DFT results

Q: What does r2SCAN + SOC give for HfRuIrAl (No. 216) (remark: The undoped crystal's own electrons and holes change the coefficient by 10 μV/K or more up to 10¹⁹ per cm³ at 300 K, up to 10¹⁹ at 600 K and up to 10²⁰ at 900 K, and the second set's often at heavier doping and lower temperature too. Those values, of which some even have their sign reversed, hang on the gap, and on giving electrons and holes the same relaxation time. HSE06 gives these bands a gap of 0.49 eV)?
A: The undoped conductivity σ divided by scattering time τ at 300 K is 1.1 ×10¹⁸ per Ω m s, the undoped conductivity σ divided by scattering time τ at 600 K is 4.9 ×10¹⁸ per Ω m s and the undoped conductivity σ divided by scattering time τ at 900 K is 10 ×10¹⁸ per Ω m s.

Task: estimate the r2SCAN+U result for FeCrIrO6 (P-31c).
Answer: vibrational free energy at 50 K 70 meV/atom, vibrational free energy at 100 K 69 meV/atom, vibrational free energy at 200 K 62 meV/atom, vibrational free energy at 298 K 48 meV/atom, vibrational free energy at 600 K -31 meV/atom and vibrational free energy at 1000 K -191 meV/atom